Simulation summary

Formula, Space group, Functional, B0 [GPa]
F1 Hf1 N1, Fddd, r²SCAN, 201
Al1 Li1 O4 Ti1, Imma, r²SCAN, 153
Mg3 O5 Ti2, P-3m1, r²SCAN, 200
Hf1 Mg2 Nb6 O11, P-3m1, r²SCAN, 203